Simulation summary

formula; symmetry; system; method; remark; result
a-Si3N4 with NH2 and NH surface densities of 4.3 and 4.3 nm⁻²; -; loss peak (mostly the N-H stretch of NH bonded to two Si) in the infrared difference spectrum (after less before, reacting groups only, field normal to the surface, 20 cm-1 line width) of the step N-H* + SiMe3(NMe2) → N-SiMe3* + HNMe2, 1.2 nm² surface cell; r2SCAN+rVV10; "such values missed their lab check in r2SCAN+rVV10; one small patch, and a learned potential made the glass; the product may have lower forms"; harmonic wavenumber 3555 cm-1
N2 adsorbed on Ir(111) precovered with 2.5 Me-amd per nm²; -; 1.61 nm² cell, Me-amd: N,N'-dimethylacetamidinate; r2SCAN+rVV10//rev-vdW-DF2; the same calculation in rev-vdW-DF2 missed its lab check on clean surfaces; adsorption energy (negative if bound) -0.72 eV
otherwise adsorbate-free Si(001)-(2×1); -; "reaction SiCl2* → SiCl* + Cl* (decomposition of an adsorbed fragment; the group's Cl moves to a surface Si atom that is bonded to its site) bridging neighbouring atoms of two dimers in one row (Si and Si), 2.36 nm² supercell"; transition-state theory on HSE06-D3(BJ)//r2SCAN+rVV10; "r2SCAN+rVV10 missed its lab check on barriers; a state with two lone dangling bonds may have a lower, spin-polarized form"; "log10 of the rate constant of crossing the barrier in s⁻¹ (400 °C) 8.2; log10 of the rate constant of crossing the barrier in s⁻¹ (600 °C) 9.2; log10 of the rate constant of crossing the barrier in s⁻¹ (800 °C) 9.8; log10 of the rate constant of crossing the barrier in s⁻¹ (1000 °C) 10.2"
bixbyite In2O3; Ia-3; Mg on In's site next to N on O's site, charge +2, spin 1, on the In site with 6 O at a mean 2.19 Å, about C1 symmetry, nucleus: In with 5 O at 2.07 to 2.19 Å, 3.07 Å from the atom with the most spin; HSE; the isotropic part lacks core polarization; "isotropic ¹¹⁵In hyperfine coupling a -9.76 MHz; axial ¹¹⁵In hyperfine coupling b (A∥ = a + 2b) 0.58 MHz"
BSG oxide with a 4:15 B-to-Si atomic ratio (simulation cell Si30B8O72); -; one H2O molecule, transition state with closest guest–host pair H···O at 1.78 Å, in one cell's bottleneck centred 2.09 Å from the nearest atom of the glass without the guest; r2SCAN+rVV10; "the glass is a bond-switching model; what the saddle joins is unconfirmed; the barrier is only a lower bound for its path; a lower path may be missing"; "Bader charge of the molecule 0.01 e; longest bond length in the molecule 0.982 Å; largest displacement of an atom of the glass 0.82 Å; strain energy of the glass 1.52 eV"
amorphous In-Ga-Zn oxide (In:Ga:Zn = 2:1:2); -; O atom (bonded to 2 In, 1 Ga and 1 Zn at 2.02 to 2.16 Å), defect-free, quenched sample 6; LAK on r2SCAN geometries; "such values missed their lab check; a learned potential made the glass; the sign means little, as η is near 1"; quadrupole coupling C_Q of ¹⁷O -1.98 MHz
amorphous mixed oxide of indium, gallium and zinc in the atomic proportions 5:1:3; -; "In atom (with a share of the trapped electrons; neighbours O at 2.19, 2.20 and 2.21 Å; nearest metal Zn at 2.75 Å; 4.07 Å from the defect) at interstitial H (charge -1; as a hydroxyl; nearest metals Zn at 2.6 Å, In at 2.6 Å, Ga at 2.6 Å, Zn at 2.6 Å and Ga at 2.7 Å)"; r²SCAN; "a learned potential made the glass; it may ionize in a larger cell; metals trap two of the electrons, and in HSE06 such forms are almost never as stable as charge +1; includes a lasting rearrangement of the glass"; gain of s electrons in the atom's sphere (relative to the same atom without the defect) 0.24
monoclinic ZrO2; -; vanadium replacing Zr, net magnetization 0 μB (q = +1), 1 μB (q = 0); HISS; -; "mass-weighted displacement ΔQ between the charge states (+1/0) 2.61 amu^½ Å; largest displacement of an atom between the charge states (+1/0) 0.33 Å"
Mg1 Se4 Zn3; P-43m, cubic; Pd in an interstitial position (Pd_{i}), alloy with an ordered atomic arrangement; r2SCAN with HSE06 band edges; a lower state may be missing; "zero phonon line (electron capture at charge +1) 1.81 eV; relaxation energy (electron capture at charge +1) 0.62 eV; emission width at 300 K (electron capture at charge +1) 0.43 eV"
Q³ α-cristobalite SiO2(101) surface (4.9 SiOH nm⁻²); -; "band of the C-C stretch of CH bonded to two C and Ru (mixed with the bend of CH bonded to two C and Ru; the higher in wavenumber of 2 such; 2 modes per cell) at the reacting site before the step O-Ru(C5H5)* + H2O + H2O → O-Ru(OH)* + CpH + H2O (earlier: RuCp2 binds at O-H and loses Cp as CpH), 1.6 nm² surface cell"; rev-vdW-DF2; -; mean length of the stretching bonds 1.442 Å
a regular In-O bond near the interface of Al2O3 on cation-terminated In0.5Ga0.5As(001); -; 0.5 Å into the amorphous Al2O3 from interface 1, the upper cation-terminated (001) face of In0.5Ga0.5As against Al2O3, total charge 0, reaction: among the atoms of In-O + HF, a step that breaks In-O and F-H and forms O-H; r²SCAN; "one path at one site in one model; not checked against measurements"; "energy of the initial state relative to the neutral site alone and HF in the gas 0.47 eV; energy of the final state relative to the neutral site alone and HF in the gas -0.62 eV"
aqueous [Co(C4H5NO4)(H2O)3]; -; "octahedral, quartet, ligand bound by 1 amine N and 2 carboxyl O; ligand, in any protonation state: L-aspartate"; ωB97M-V/SMD//B3LYP-D4 with no outer waters; -; "HOMO energy -9.328 eV; LUMO energy (may be a diffuse state) 0.588 eV; continuum solvation energy -284.7 kJ/mol; dipole moment 23.55 D"
Y3Al5O12 garnet; -; C replacing O (CO), optimal growth conditions for doping, C at 0 eV and O at -5.36 eV on a chemical-potential scale where the pure elements are 0; r2SCAN with HSE06 band edges; "an unsure finite-size correction; not checked against measurements"; "formation energy with Fermi level at valence band top (charge +6) -9.36 eV; formation energy with Fermi level at valence band top (charge +5) -7.57 eV"
t-ZrO2 (P42/nmc) doped with N and H at 1.56% and 1.56% of the anion positions, respectively; -; relaxed lattice, Zr32O62NH simulation cell; LDA; not checked against measurements; "shortest edge of the pseudocubic cell 5.030 Å; middle edge of the pseudocubic cell 5.032 Å; longest edge of the pseudocubic cell 5.107 Å"
H_i near the SiO2/Si0.5Ge0.5(001) interface, Si0.5Ge0.5 coherently strained to Si; -; within amorphous SiO2, 1.1 Å off interface 2, attached to 1 O in charge state q = +1, to 1 Si in charge state q = -1; TASK; "one site in one model; its rebonding leaves an atom further out short of a bond; the same calculation in HSE06 missed its lab check"; transition level above valence band of Si0.5Ge0.5 (0/-1) 0.14 eV
GaN(10-10), with one OH on each top Ga and one H on each top N, after replacing 2.0 OH per nm² by Br; -; 0.99 nm² cell; HSE06//r2SCAN+rVV10; -; shift of the vacuum level from the unmodified surface (against the potential deep in the slab) 0.49 eV
gaseous Zn(dmp)2; -; name: bis(3-dimethylaminopropyl)zinc; ωB97X-D3(BJ); -; zero-point energy 9.183 eV
hexagonal La2O3; -; Ni replacing La (NiLa), net magnetization 3 μB (q = 0), 2 μB (q = -1); DD-r2SCAN; "from an extrapolated curve; such barriers missed their lab check, and real ones can be far lower"; classical capture barrier from the configuration-coordinate curves (electron capture at charge 0) 1.32 eV
F transfer from adsorbed SiFCH3 to the Ni/Si-terminated NiSi(010) surface (unit cell with b < a < c) to give SiCH3* and F*; -; -; r2SCAN+rVV10//rev-vdW-DF2; not checked against measurements; reaction energy (each species adsorbed separately) -0.41 eV
SiHCl3 on a free-standing WS2 monolayer; -; non-dissociative adsorption, θ = 0.72 nm⁻²; r2SCAN+rVV10; -; "net Bader charge on the adsorbate 0.00 e; vacuum level shift on adsorption -0.24 eV"
the gas-phase dissociation NbF5(NMe3)⁺ (in loosely held pieces) → NbF4(NMe3) + F⁺; -; -; ωB97M-V//ωB97X-D3(BJ); not checked against measurements; dissociation energy at 0 K 13.98 eV
gaseous RuO(HCOO)F3; -; -; ωB97X-D3(BJ); -; dipole moment 3.12 D
SiMe4 adsorbed on a free monolayer of WSe2; -; non-dissociative adsorption, θ = 0.66 nm⁻²; r2SCAN+rVV10; -; "deformation energy of the surface 0.00 eV; deformation energy of the adsorbate 0.00 eV; interaction energy of the deformed adsorbate and surface -0.35 eV; nonlocal dispersion term of the adsorption energy -0.28 eV"
Al3 Pt2; P-3m1, trigonal; free-standing 0.44 nm thick (10-10) film, 4-atomic-layer slab, Al termination on both surfaces, 300 K, current ∥ [1-210], atomic-sphere projection; r²SCAN; very sensitive to the Fermi level; "share of the ballistic conductance (layer 1 from the top, Al) 16.2 %; share of the ballistic conductance (layer 2 from the top, Al/Pt) 33.8 %"
amorphous Si44O66 (SiOₓ, x = 1.5); -; one HF molecule, lowest-energy site in one cell, centered 2.42 Å from the nearest atom of the pristine glass, shortest contact H–O 1.48 Å; PBE0-D3(BJ) on r2SCAN+rVV10 geometries; "not checked against measurements; the glass is a bond-switching model"; solution energy (from the free gas, negative if bound) -0.48 eV
(Sr, Ti)-codoped w-AlN with Sr on 8.33% and Ti on 8.33% of cation sites; -; zero stress, single Al40Sr4Ti4N48 SQS, homogeneous polarization switching via the nonpolar h-BN-like phase; r2SCAN+rVV10; -; "mean travel of the anions relative to the cations 1.177 Å; effective charge of an anion over its travel -3.00 e"
amorphous mixed oxide of indium, gallium and zinc in the atomic proportions 4:2:3; -; "12 O atoms (those within 4 Å of the defect) at an O vacancy (charge 0; the missing O was bonded to 1 In, 1 Ga and 2 Zn; nearest metals Ga at 1.5 Å, Zn at 1.7 Å, Zn at 2.1 Å, In at 2.4 Å and Zn at 3.4 Å)"; r²SCAN; "not checked against measurements; a learned potential made the glass"; mean initial-state O 1s binding-energy shift (relative to the same atoms without the defect) 0.03 eV
amorphous In-Ga oxide (In:Ga = 2:1); -; "O atom (bonded to 4 In; 2.79 Å from the defect) at an O vacancy holding two H (charge 0; as two H on metals; the missing O was bonded to 2 In and 2 Ga; nearest metals Ga at 2.0 Å, Ga at 2.0 Å, In at 2.6 Å, In at 2.6 Å and Ga at 3.5 Å)"; r²SCAN; "such values missed their lab check; a learned potential made the glass"; "quadrupole coupling C_Q of ¹⁷O 2.40 MHz; field-gradient asymmetry η 0.59"
the reaction HI* → H* + I* on Ru(0001) precovered with 11.8 F per nm²; -; 1.02 nm² cell; RPBE//rev-vdW-DF2; any barrier to entering the layer is left out; energy of the transition state relative to the gas-phase reactant 1.06 eV
amorphous In-Zn-O with In:Zn = 1:3; -; "O atom (bonded to 1 In and 3 Zn; 3.01 Å from the defect) at an O vacancy holding two H (charge 0; as two H on metals; the missing O was bonded to 4 Zn; nearest metals Zn at 1.7 Å, Zn at 2.0 Å, Zn at 2.5 Å, Zn at 3.1 Å and Zn at 3.4 Å)"; HSE06 on r2SCAN geometries; "such values missed their lab check; a learned potential made the glass; includes a lasting rearrangement of the glass"; quadrupole coupling C_Q of ¹⁷O -2.99 MHz
amorphous Ga-Zn-O with Ga:Zn = 1:1; -; O atom (bonded to 2 Ga and 1 Zn at 1.83 to 1.90 Å) (the higher in coupling of 2 such), melt-quench model no. 8, without defects; LAK on r2SCAN geometries; "such values missed their lab check; a learned potential made the glass"; quadrupole coupling C_Q of ¹⁷O 5.47 MHz
β-Ga2O3; -; Zn replacing Ga next to Hf replacing Ga (ZnGa–HfGa), charge +1, spin 1/2, on the Ga site with 4 O at a mean 1.84 Å and the Ga site with 6 O at a mean 2.00 Å, about C1 symmetry, nucleus: O with 2 Ga at 1.90 to 2.02 Å and 1 Zn at 1.98 Å, with the most spin; r2SCAN on HSE06 geometries; in a test radical the isotropic part was over 25% off the all-electron value; "isotropic ¹⁷O hyperfine coupling a -98.5 MHz; axial ¹⁷O hyperfine coupling b (A∥ = a + 2b) -95.2 MHz"